DFT results

SevenNet-l3i5 (machine-learned potential) predicts that Fe$_2$Co$_3$Sn (#164) (on the lattice of Fe2Co3Ge) has a lowest zone-centre optic mode frequency (negative when imaginary) of 57.30 cm-1.
PET-MAD-S 1.6 (machine-learned potential) predicts that Ag$_5$Sn (#5) (-1% biaxial strain in the (100) plane) has a lowest zone-centre optic mode frequency (negative when imaginary) of 63.14 cm-1.